Calculated properties

compound, system, method, remark, result
F-terminated amorphous SiO2 (4.1 F nm⁻²), "C atom (bonded to 2 H, N and C) of intact adsorbed (3-aminopropyl)triethoxysilane, at a coverage of 0.69/nm²", r2SCAN on r2SCAN+rVV10 geometries, "one small patch, and a learned potential made the glass; the surface is metastable, as it has a lower form", "net Bader charge of the carbon atom in the ground state 0.26 e; final-state Bader charge of C, including the core-hole charge -0.78 e; screening electrons gained by the adsorbate with the core hole (Bader count, which overstates charge transfer) 0.10"
"OH-terminated m-HfO2(-111) (terminal OH: 2.3 nm⁻², bridging OH: 2.3 nm⁻²)", "C atom (bonded to 3 H and C; one of 8 alike) of intact adsorbed Hf(OiPr)4, at a coverage of 0.57/nm²", r2SCAN on r2SCAN+rVV10 geometries, -, "net Bader charge of the carbon atom in the ground state 0.03 e; final-state Bader charge of C, including the core-hole charge -1.12 e; screening electrons gained by the adsorbate with the core hole (Bader count, which overstates charge transfer) 0.12; spread of the C 1s initial-state shifts across like atoms (highest minus lowest) 0.32 eV"
Ru(0001) with 1 ML of H in fcc sites, "C atom (bonded to 2 H, C and Si) of intact adsorbed (3-aminopropyl)triethoxysilane, at a coverage of 0.63/nm²", r2SCAN on r2SCAN+rVV10 geometries, "at best metastable, as a reacted form is lower; the hole is probably overscreened in this small cell", "final-state Bader charge of C, including the core-hole charge -1.36 e; screening electrons gained by the adsorbate with the core hole (Bader count, which overstates charge transfer) 0.24"